Relaxed structures from a DFT study of these cases:
- an O vacancy with added N near the interface of orthorhombic HfO2(100) on amorphous SiO2
- an O vacancy near the interface of orthorhombic HfO2(100) on amorphous SiO2

They can include metastable forms and reference structures, such as a clean host or a free molecule. Learned potentials proposed many of the starting structures, and made any amorphous part.

A periodic cell (Hf50NO173Si37, charge +4, net moment 1 μB), relaxed in r2SCAN:
261
Lattice="11.2608 0 0 0.0512 11.2991 0 0 0 25.829" pbc="T T T"
O 2.835 5.989 0.047
O 9.655 7.97 0.002
O 11.163 10.229 0.045
O 6.713 1.095 0.139
O 4.718 7.772 0.208
O 9.273 1.918 0.334
O 0.366 6.761 0.319
O 7.145 8.81 0.292
O 2.482 10.902 0.308
O 4.846 4.186 0.447
Hf 9.097 4.104 0.974
Hf 2.351 1.8 1.076
Hf 1.1 4.993 1.061
Hf 4.583 5.957 1.23
Hf 11.261 8.566 1.182
Hf 6.823 10.714 1.244
Hf 5.874 2.815 1.348
Hf 3.638 9.483 1.33
Hf 10.41 0.597 1.438
Hf 8.191 7.372 1.377
O 8.762 10.682 1.73
O 4.218 1.556 1.776
O 6.518 6.191 1.841
O 1.936 8.422 1.763
O 10.897 3.669 1.884
O 7.676 3.309 2.435
O 0.955 1.053 2.484
O 2.024 3.338 2.478
O 9.901 7.882 2.544
O 5.36 10.064 2.456
O 3.158 5.541 2.556
O 8.842 5.578 2.571
O 6.477 1.018 2.717
O 4.18 7.868 2.692
O 11.002 10.172 2.679
O 0.712 6.104 2.916
O 7.501 8.587 3.015
O 3.036 10.664 3.022
O 9.777 1.585 3.139
O 5.287 3.943 3.064
Hf 7.025 5.071 3.623
Hf 2.433 7.277 3.607
Hf 4.662 0.538 3.664
Hf 0.243 2.813 3.661
Hf 9.242 9.63 3.709
Hf 7.929 1.793 4.02
Hf 3.425 4.037 3.992
Hf 10.24 6.274 4.007
Hf 5.673 8.526 3.997
Hf 1.242 10.811 4.016
O 3.474 1.938 4.476
O 10.294 4.196 4.529
O 5.803 6.466 4.479
O 1.247 8.715 4.452
O 8.057 11.023 4.528
O 9.53 8.048 5.038
O 5.04 10.296 5.04
O 0.496 1.254 5.074
O 7.268 3.534 5.056
O 2.745 5.775 5.056
O 1.665 3.504 5.221
O 8.433 5.777 5.183
O 3.921 8.022 5.243
O 6.127 1.267 5.282
O 10.691 10.304 5.268
O 4.634 4.21 5.721
O 0.177 6.473 5.703
O 6.916 8.763 5.707
O 2.44 11.004 5.733
O 9.116 1.972 5.783
Hf 4.557 6.29 6.25
Hf 2.287 1.763 6.291
Hf 9.064 4.037 6.271
Hf 0.088 8.55 6.253
Hf 6.828 10.826 6.275
Hf 10.312 0.583 6.644
Hf 5.813 2.845 6.634
Hf 1.348 5.07 6.635
Hf 8.08 7.353 6.564
Hf 3.632 9.598 6.61
O 6.395 6.156 7.088
O 1.922 8.437 7.096
O 4.108 1.678 7.188
O 10.886 3.913 7.186
O 8.645 10.715 7.169
O 3.145 5.581 7.647
O 9.87 7.871 7.6
O 0.834 1.082 7.681
O 7.598 3.387 7.697
O 5.405 10.145 7.668
O 8.741 5.607 7.795
O 4.28 7.887 7.823
O 11.007 10.115 7.84
O 6.496 1.093 7.918
O 1.979 3.326 7.906
O 0.769 6.185 8.336
O 7.509 8.444 8.33
O 5.244 3.882 8.413
O 3.052 10.704 8.376
O 9.723 1.688 8.46
Hf 2.535 7.32 8.83
Hf 9.208 9.583 8.838
Hf 4.718 0.558 8.928
Hf 0.184 2.815 8.944
Hf 6.909 5.181 8.885
Hf 10.161 6.294 9.117
Hf 1.212 10.755 9.195
Hf 7.827 1.948 9.27
Hf 3.426 3.961 9.307
Hf 5.677 8.609 9.272
O 1.269 8.675 9.617
O 5.642 6.517 9.658
O 10.28 4.266 9.834
O 3.501 1.862 9.946
O 8.302 11.191 9.917
O 2.709 5.731 10.215
O 9.606 8.023 10.171
O 0.476 1.178 10.293
O 5.091 10.358 10.288
O 7.234 3.701 10.381
O 8.369 5.928 10.363
O 10.725 10.193 10.42
O 3.871 8.086 10.505
O 6.151 1.395 10.568
O 1.623 3.412 10.575
O 7.015 8.905 10.896
O 4.616 4.225 11.04
O 11.265 6.414 11.008
O 8.983 2.199 11.099
O 2.308 10.784 11.069
Hf 9.716 0.403 11.341
Hf 0.218 8.405 11.328
Hf 4.441 6.311 11.431
Hf 2.243 1.471 11.501
Hf 8.97 4.261 11.475
Hf 6.669 10.892 11.652
Hf 1.227 5.065 11.79
Hf 8.247 7.579 11.811
Hf 5.895 3.018 12.113
O 6.395 6.377 12.097
Hf 3.45 9.444 12.237
O 1.853 8.26 12.31
O 10.787 3.658 12.445
O 8.438 10.928 12.523
O 9.917 8.77 12.7
O 2.922 5.766 12.765
O 3.571 0.977 12.895
O 8.845 5.857 12.943
N 0.46 0.987 13.064
O 6.137 1.246 13.114
O 7.488 3.852 13.15
O 4.611 7.686 13.133
O 5.251 10.322 13.082
O 1.855 3.127 13.237
O 10.626 0.171 13.327
Si 0.253 2.738 13.539
Si 6.117 7.219 13.528
O 7.32 8.264 13.498
O 4.519 3.419 13.557
O 0.688 5.682 13.665
Si 4.846 0.479 13.793
Si 10.225 9.741 13.977
Si 7.858 5.184 14.104
O 2.895 9.87 14.118
Si 2.139 6.066 14.24
Si 3.147 3.467 14.376
O 0.378 9.244 14.487
O 6.509 6.009 14.565
O 10.927 2.698 14.979
O 2.284 7.438 15.03
Si 1.904 9.014 15.038
O 2.787 4.856 15.107
O 9.148 9.812 15.146
O 4.792 0.672 15.401
O 2.847 2.296 15.446
O 8.746 4.994 15.416
O 0.406 0.328 16.053
O 9.515 7.431 16.233
Si 10.999 1.763 16.317
Si 4.104 1.824 16.359
O 5.012 3.181 16.471
Si 9.419 5.856 16.632
Si 9.192 8.993 16.589
O 1.816 9.484 16.588
O 9.464 1.529 16.731
O 10.806 5.101 16.992
O 7.461 3.16 17.246
Si 0.631 10.421 17.156
O 0.551 2.661 17.37
O 7.779 9.165 17.391
O 10.475 9.63 17.366
Si 5.994 3.66 17.675
O 3.68 1.4 17.864
Si 8.626 2.277 17.899
O 6.052 5.243 18.034
O 8.593 5.748 17.992
Si 11.052 3.908 18.08
O 1.056 11.114 18.547
O 9.672 3.261 18.67
O 7.932 1.136 18.792
Si 7.289 5.889 18.902
Si 7.061 8.98 18.874
O 5.514 2.854 18.991
O 0.76 4.426 19.225
O 5.456 9.212 19.187
Si 4.232 1.931 19.315
O 7.212 7.439 19.281
O 1.284 7.032 19.665
O 10.044 0.114 19.888
O 7.859 9.987 19.854
Si 8.451 0.159 19.964
Si 0.349 10.95 19.991
O 4.693 0.666 20.187
O 3.243 2.769 20.314
O 7.453 5.077 20.285
Si 1.164 5.537 20.275
O 3.047 8.882 20.432
O 0.437 9.403 20.391
Si 4.666 8.915 20.592
Si 1.555 8.289 20.656
O 2.605 5.216 20.921
O 1.04 0.55 21.104
O 5.074 4.431 21.179
Si 3.552 4.002 21.343
O 5.146 7.532 21.297
O 8.053 0.837 21.352
O 0.071 5.553 21.486
Si 6.609 4.664 21.591
O 5.036 10.015 21.738
Si 4.702 0.293 21.759
O 7.263 3.313 22.167
O 1.239 7.795 22.192
Si 7.286 1.728 22.412
O 3.293 0.602 22.485
Si 1.69 0.707 22.543
O 5.782 1.157 22.59
O 6.556 5.846 22.717
Si 0.427 6.482 22.752
Si 5.464 7.037 22.796
O 3.348 3.704 22.947
O 1.331 2.152 23.211
O 4.083 6.554 23.517
O 1.241 10.898 23.636
O 1.559 5.789 23.7
O 10.385 6.705 23.667
O 6.046 8.233 23.75
O 8.14 1.51 23.778
Si 2.467 2.943 24.038
Si 2.743 6.645 24.395
O 2.309 8.214 24.785
O 3.412 1.927 24.975
Si 5.762 8.72 25.238
Si 1.13 11.068 25.22
Si 7.912 1.957 25.27
Si 10.174 6.41 25.252
O 1.974 3.515 25.528
O 10.693 4.758 25.562
O 7.407 3.446 25.663
O 5.159 10.173 25.676
O 0.613 1.237 25.784
O 8.637 5.861 25.804

A periodic cell (Hf50NO173Si37, charge +3), relaxed in r2SCAN:
261
Lattice="11.2608 0 0 0.0512 11.2991 0 0 0 25.829" pbc="T T T"
O 9.642 7.995 0.002
O 11.166 10.254 0.033
O 6.707 1.087 0.13
O 2.865 6.031 0.203
O 4.934 7.654 0.208
O 7.235 8.848 0.248
O 9.269 1.919 0.32
O 4.847 4.145 0.434
O 0.317 6.766 0.355
O 2.466 10.936 0.379
Hf 2.412 1.856 0.945
Hf 9.075 4.116 0.942
Hf 1.073 4.956 0.942
Hf 3.563 9.301 1.068
Hf 11.255 8.598 1.171
Hf 6.812 10.693 1.222
Hf 5.887 2.788 1.342
Hf 4.633 5.89 1.278
Hf 10.431 0.622 1.427
Hf 8.198 7.393 1.385
O 8.764 10.703 1.741
O 4.227 1.593 1.791
O 10.867 3.682 1.852
O 6.566 6.179 1.866
O 1.858 8.434 1.88
O 7.683 3.317 2.421
O 2.027 3.399 2.437
O 5.325 10.066 2.383
O 0.958 1.094 2.471
O 9.9 7.905 2.539
O 8.872 5.584 2.565
O 4.164 7.886 2.619
O 6.485 1.015 2.708
O 3.259 5.574 2.679
O 11.007 10.196 2.671
O 0.741 6.096 2.95
O 7.486 8.629 2.987
O 3.025 10.665 3.047
O 9.781 1.606 3.141
O 5.306 3.959 3.05
Hf 4.609 0.518 3.583
Hf 0.273 2.83 3.603
Hf 7.04 5.086 3.613
Hf 2.424 7.299 3.578
Hf 9.245 9.661 3.681
Hf 5.635 8.563 3.924
Hf 7.929 1.801 3.995
Hf 3.421 4.047 3.991
Hf 10.274 6.279 3.978
Hf 1.266 10.837 3.971
O 3.468 1.939 4.478
O 10.305 4.203 4.528
O 5.803 6.496 4.457
O 1.239 8.736 4.484
O 8.064 11.046 4.52
O 7.286 3.545 5.048
O 9.537 8.07 5.021
O 5.044 10.314 5.015
O 0.502 1.285 5.071
O 2.728 5.803 5.11
O 1.668 3.528 5.216
O 8.431 5.799 5.17
O 3.918 8.053 5.205
O 6.135 1.289 5.273
O 10.671 10.338 5.255
O 4.649 4.243 5.708
O 0.148 6.482 5.731
O 6.913 8.787 5.671
O 9.114 1.988 5.815
O 2.421 11.026 5.756
Hf 9.081 4.066 6.235
Hf 4.56 6.326 6.205
Hf 0.091 8.58 6.221
Hf 6.832 10.844 6.225
Hf 2.293 1.784 6.261
Hf 8.082 7.386 6.515
Hf 10.333 0.596 6.607
Hf 5.826 2.867 6.591
Hf 1.363 5.104 6.618
Hf 3.638 9.622 6.568
O 6.396 6.192 7.063
O 1.932 8.46 7.088
O 8.648 10.745 7.146
O 4.111 1.715 7.181
O 10.882 3.92 7.208
O 9.859 7.911 7.588
O 5.406 10.183 7.647
O 0.833 1.126 7.702
O 7.61 3.429 7.681
O 3.171 5.614 7.663
O 8.754 5.639 7.782
O 4.293 7.931 7.803
O 11.02 10.141 7.811
O 6.5 1.131 7.886
O 1.999 3.364 7.901
O 0.78 6.218 8.336
O 7.497 8.469 8.312
O 5.264 3.921 8.392
O 3.069 10.732 8.38
O 9.748 1.669 8.589
Hf 6.901 5.246 8.844
Hf 2.548 7.374 8.806
Hf 9.19 9.61 8.791
Hf 4.745 0.581 8.879
Hf 0.206 2.872 8.928
Hf 10.165 6.352 9.09
Hf 7.79 2.016 9.226
Hf 1.224 10.788 9.158
Hf 3.449 4.06 9.26
Hf 5.673 8.664 9.261
O 5.628 6.568 9.649
O 1.283 8.719 9.597
O 3.57 1.917 9.94
O 10.339 4.33 9.881
O 8.228 11.213 9.859
O 2.703 5.802 10.207
O 9.608 8.072 10.158
O 8.375 5.977 10.34
O 5.142 10.429 10.281
O 0.523 1.254 10.357
O 7.198 3.786 10.354
O 10.731 10.234 10.355
O 6.169 1.46 10.543
O 3.883 8.172 10.516
O 1.673 3.461 10.553
O 7.037 8.944 10.891
O 4.622 4.296 11.019
O 11.27 6.497 10.999
Hf 9.761 0.542 11.11
O 8.887 2.292 11.083
O 2.249 10.83 11.068
Hf 0.226 8.483 11.3
Hf 2.35 1.534 11.425
Hf 4.423 6.385 11.423
Hf 8.94 4.314 11.453
Hf 6.764 10.932 11.624
Hf 1.179 5.098 11.72
Hf 8.25 7.604 11.782
Hf 5.899 3.049 12.029
O 6.388 6.426 12.082
O 1.848 8.343 12.306
Hf 3.446 9.552 12.296
O 8.599 11.039 12.436
O 10.733 3.641 12.45
O 2.887 5.759 12.727
O 9.911 8.78 12.698
O 3.553 0.734 12.864
O 8.836 5.881 12.942
N 10.86 0.941 13.017
O 6.146 1.264 13.054
O 7.443 3.893 13.139
O 4.598 7.707 13.149
O 5.356 10.29 13.095
O 1.767 2.857 13.195
O 4.375 3.246 13.416
Si 0.136 2.672 13.524
Si 6.118 7.262 13.514
O 7.336 8.291 13.484
O 0.658 5.605 13.622
Si 4.907 0.45 13.762
O 10.676 0.112 13.964
Si 10.152 9.646 14.047
Si 7.844 5.211 14.099
Si 2.109 5.979 14.203
O 2.873 9.799 14.2
Si 3.06 3.309 14.319
O 0.329 9.162 14.545
O 6.504 6.05 14.557
O 2.717 4.715 15.02
O 2.236 7.332 15.03
O 11.109 2.662 15.051
Si 1.87 8.915 15.081
O 9.078 9.695 15.212
O 4.856 0.666 15.367
O 2.842 2.185 15.446
O 8.73 4.998 15.415
O 0.561 0.31 16.207
Si 4.134 1.782 16.345
O 9.563 7.376 16.314
Si 11.107 1.728 16.397
O 5.004 3.166 16.445
O 1.797 9.348 16.642
O 9.537 1.496 16.698
Si 9.418 5.796 16.67
Si 9.202 8.926 16.675
O 10.786 5.006 17.025
O 7.464 3.087 17.172
Si 0.682 10.353 17.244
O 10.485 9.617 17.398
O 0.576 2.633 17.5
O 7.79 9.082 17.469
Si 6.013 3.615 17.645
O 3.723 1.346 17.846
Si 8.618 2.194 17.843
O 6.083 5.19 18.037
O 8.597 5.69 18.031
Si 11.003 3.857 18.169
O 1.12 11.02 18.639
O 7.902 1.028 18.689
O 9.61 3.176 18.682
Si 7.044 8.909 18.939
O 5.546 2.805 18.957
Si 7.296 5.826 18.95
O 5.432 9.107 19.191
Si 4.276 1.873 19.306
O 0.606 4.406 19.372
O 7.225 7.372 19.354
O 1.234 6.974 19.736
O 10.008 0.064 19.8
Si 8.418 0.127 19.928
O 7.804 9.957 19.908
Si 0.306 10.909 20.034
O 4.787 0.606 20.14
O 3.277 2.688 20.311
O 7.458 5.008 20.326
Si 1.155 5.492 20.387
O 3.003 8.855 20.383
O 0.36 9.354 20.398
Si 4.616 8.84 20.594
Si 1.514 8.274 20.668
O 2.638 5.137 20.886
O 5.082 4.346 21.146
O 0.902 0.536 21.168
O 8.063 0.891 21.282
O 5.063 7.457 21.318
Si 3.563 3.923 21.362
Si 6.585 4.612 21.625
Si 4.704 0.227 21.715
O 0.189 5.519 21.688
O 5.019 9.945 21.714
O 7.236 3.276 22.235
O 1.236 7.87 22.216
O 3.261 0.543 22.319
Si 7.276 1.682 22.41
Si 1.686 0.714 22.545
O 5.788 1.071 22.565
O 6.489 5.795 22.737
Si 5.428 7.016 22.831
Si 0.484 6.58 22.866
O 3.377 3.688 22.97
O 1.381 2.167 23.192
O 4.076 6.65 23.645
O 10.368 6.781 23.678
O 6.143 8.211 23.696
O 1.28 10.901 23.651
O 8.135 1.435 23.769
O 1.594 6.095 23.931
Si 2.537 2.889 24.097
Si 2.812 6.912 24.638
O 3.366 1.794 24.955
Si 10.137 6.439 25.247
O 2.62 8.445 25.15
Si 5.864 8.679 25.192
Si 1.157 11.087 25.228
Si 7.912 1.935 25.251
O 1.899 3.592 25.483
O 10.634 4.779 25.505
O 7.409 3.431 25.625
O 5.189 10.103 25.594
O 0.605 1.255 25.77
O 8.599 5.894 25.797

A periodic cell (Hf50NO173Si37, charge +2, net moment 1 μB), relaxed in r2SCAN:
261
Lattice="11.2608 0 0 0.0512 11.2991 0 0 0 25.829" pbc="T T T"
O 9.635 8.005 0.002
O 11.16 10.258 0.027
O 6.704 1.091 0.126
O 2.864 6.04 0.223
O 4.936 7.649 0.201
O 7.231 8.851 0.248
O 9.268 1.922 0.311
O 4.848 4.143 0.43
O 0.309 6.77 0.358
O 2.454 10.929 0.393
Hf 2.423 1.859 0.926
Hf 9.076 4.125 0.935
Hf 1.076 4.956 0.915
Hf 3.544 9.28 1.033
Hf 11.248 8.604 1.168
Hf 6.806 10.697 1.222
Hf 5.888 2.795 1.341
Hf 4.63 5.884 1.277
Hf 10.432 0.628 1.424
Hf 8.197 7.401 1.387
O 8.76 10.708 1.739
O 4.231 1.601 1.789
O 10.866 3.692 1.843
O 6.564 6.188 1.867
O 1.847 8.438 1.886
O 7.684 3.328 2.415
O 2.03 3.413 2.429
O 5.325 10.075 2.385
O 0.956 1.105 2.466
O 9.899 7.913 2.542
O 8.871 5.593 2.564
O 4.16 7.899 2.613
O 6.487 1.022 2.705
O 3.274 5.586 2.696
O 11.004 10.204 2.668
O 5.307 3.965 3.05
O 0.744 6.102 2.955
O 7.484 8.635 2.988
O 9.779 1.617 3.132
O 3.023 10.682 3.061
Hf 4.605 0.525 3.579
Hf 0.277 2.843 3.591
Hf 7.038 5.097 3.612
Hf 2.421 7.309 3.574
Hf 9.243 9.671 3.681
Hf 5.629 8.574 3.92
Hf 7.927 1.813 3.989
Hf 3.42 4.056 3.994
Hf 10.277 6.286 3.978
Hf 1.264 10.848 3.967
O 3.47 1.95 4.477
O 10.304 4.212 4.521
O 5.803 6.506 4.46
O 1.238 8.747 4.488
O 8.062 11.056 4.517
O 7.282 3.556 5.044
O 9.534 8.08 5.023
O 5.043 10.324 5.015
O 0.501 1.298 5.06
O 2.726 5.815 5.117
O 1.667 3.541 5.214
O 8.431 5.808 5.175
O 3.919 8.063 5.205
O 10.667 10.348 5.25
O 6.135 1.3 5.273
O 4.649 4.255 5.71
O 0.146 6.494 5.733
O 6.912 8.795 5.671
O 9.113 2.004 5.794
O 2.418 11.038 5.755
Hf 9.081 4.075 6.234
Hf 4.558 6.337 6.208
Hf 0.088 8.594 6.22
Hf 6.83 10.854 6.224
Hf 2.29 1.794 6.255
Hf 8.082 7.398 6.52
Hf 10.33 0.616 6.598
Hf 5.827 2.877 6.593
Hf 1.363 5.118 6.621
Hf 3.634 9.634 6.568
O 6.395 6.203 7.07
O 1.93 8.472 7.091
O 8.646 10.758 7.141
O 4.107 1.73 7.181
O 10.885 3.941 7.196
O 9.858 7.923 7.593
O 5.402 10.194 7.642
O 0.834 1.137 7.679
O 7.606 3.44 7.676
O 3.171 5.624 7.669
O 8.752 5.65 7.79
O 4.289 7.942 7.807
O 11.017 10.156 7.804
O 6.498 1.139 7.883
O 1.996 3.375 7.904
O 0.779 6.232 8.339
O 7.498 8.486 8.315
O 5.26 3.929 8.398
O 3.065 10.75 8.376
O 9.745 1.703 8.514
Hf 2.543 7.386 8.812
Hf 9.193 9.635 8.795
Hf 4.739 0.597 8.876
Hf 0.201 2.877 8.919
Hf 6.901 5.25 8.85
Hf 10.164 6.37 9.097
Hf 7.811 2.012 9.218
Hf 1.216 10.803 9.15
Hf 3.441 4.068 9.268
Hf 5.674 8.672 9.259
O 1.273 8.729 9.598
O 5.629 6.578 9.651
O 10.349 4.348 9.877
O 8.237 11.226 9.855
O 3.567 1.922 9.957
O 2.701 5.811 10.212
O 9.605 8.09 10.168
O 0.532 1.258 10.306
O 10.72 10.256 10.348
O 5.135 10.438 10.265
O 7.215 3.783 10.355
O 8.38 5.987 10.35
O 6.172 1.474 10.539
O 3.88 8.181 10.52
O 1.668 3.471 10.559
O 7.029 8.947 10.899
O 8.944 2.294 11.031
O 4.629 4.311 11.018
O 11.266 6.51 11.011
O 2.238 10.826 11.064
Hf 9.757 0.524 11.192
Hf 0.222 8.501 11.306
Hf 2.319 1.532 11.425
Hf 8.955 4.315 11.448
Hf 4.422 6.397 11.426
Hf 6.737 10.944 11.615
Hf 1.169 5.103 11.738
Hf 8.256 7.623 11.799
Hf 5.894 3.056 12.022
O 6.393 6.432 12.082
O 1.843 8.342 12.314
Hf 3.426 9.561 12.306
O 10.739 3.647 12.466
O 8.531 11.076 12.451
O 2.893 5.755 12.731
O 9.931 8.846 12.708
O 3.524 0.721 12.87
O 8.841 5.886 12.945
N 10.953 0.925 12.989
O 6.114 1.273 13.046
O 7.452 3.888 13.132
O 5.343 10.292 13.091
O 1.767 2.873 13.187
O 4.6 7.704 13.155
O 4.37 3.245 13.412
Si 0.13 2.623 13.51
Si 6.12 7.258 13.517
O 7.338 8.286 13.5
O 0.665 5.64 13.635
Si 4.886 0.451 13.758
O 10.679 0.085 13.979
Si 7.85 5.206 14.095
Si 10.22 9.679 14.081
Si 2.124 5.982 14.211
O 2.874 9.791 14.216
Si 3.048 3.307 14.306
O 6.505 6.038 14.554
O 0.344 9.076 14.6
O 11.127 2.645 15.046
O 2.719 4.708 15.023
O 2.297 7.319 15.056
Si 1.891 8.893 15.108
O 9.114 9.681 15.227
O 4.851 0.663 15.365
O 2.839 2.185 15.44
O 8.728 4.987 15.417
O 0.577 0.287 16.221
Si 4.128 1.781 16.338
O 9.569 7.353 16.336
Si 11.113 1.703 16.381
O 5.003 3.162 16.447
O 9.541 1.472 16.686
Si 9.423 5.774 16.674
Si 9.226 8.911 16.678
O 1.833 9.337 16.671
O 10.787 4.976 17.027
O 7.465 3.061 17.162
Si 0.702 10.334 17.258
O 10.51 9.586 17.419
O 0.571 2.605 17.502
O 7.812 9.072 17.479
Si 6.021 3.598 17.642
O 3.724 1.342 17.841
Si 8.62 2.163 17.829
O 6.096 5.172 18.041
O 8.608 5.657 18.041
Si 10.997 3.825 18.171
O 7.901 0.997 18.674
O 9.603 3.142 18.68
O 1.128 11.008 18.657
Si 7.053 8.89 18.939
O 5.558 2.788 18.956
Si 7.309 5.806 18.957
O 5.436 9.074 19.183
Si 4.283 1.86 19.3
O 0.578 4.378 19.389
O 7.242 7.354 19.355
O 1.212 6.947 19.739
O 9.999 0.032 19.799
Si 8.41 0.11 19.926
O 7.79 9.943 19.921
Si 0.301 10.893 20.041
O 4.797 0.589 20.128
O 3.288 2.675 20.308
O 7.464 4.995 20.337
Si 1.135 5.467 20.398
O 3.002 8.814 20.361
O 0.363 9.337 20.406
Si 4.614 8.81 20.584
Si 1.511 8.249 20.664
O 2.62 5.112 20.889
O 5.073 4.362 21.125
O 0.872 0.531 21.178
O 8.057 0.894 21.27
O 5.064 7.436 21.32
Si 3.564 3.91 21.361
Si 6.573 4.606 21.627
Si 4.695 0.206 21.703
O 0.183 5.504 21.709
O 5.004 9.923 21.7
O 7.201 3.258 22.237
O 1.246 7.849 22.214
O 3.247 0.526 22.285
Si 7.263 1.666 22.408
Si 1.679 0.717 22.544
O 5.783 1.035 22.56
O 6.481 5.781 22.745
Si 5.42 7.005 22.841
Si 0.488 6.571 22.881
O 3.402 3.668 22.969
O 1.386 2.18 23.168
O 4.07 6.64 23.652
O 10.37 6.793 23.682
O 6.142 8.204 23.693
O 1.279 10.908 23.653
O 8.127 1.428 23.765
O 1.594 6.094 23.95
Si 2.547 2.875 24.096
Si 2.813 6.92 24.659
O 3.342 1.758 24.941
O 2.629 8.46 25.136
Si 7.91 1.937 25.248
Si 5.865 8.679 25.191
Si 1.157 11.091 25.231
Si 10.133 6.449 25.253
O 1.908 3.593 25.471
O 10.627 4.785 25.491
O 7.411 3.435 25.614
O 5.19 10.103 25.587
O 0.601 1.258 25.767
O 8.592 5.903 25.797
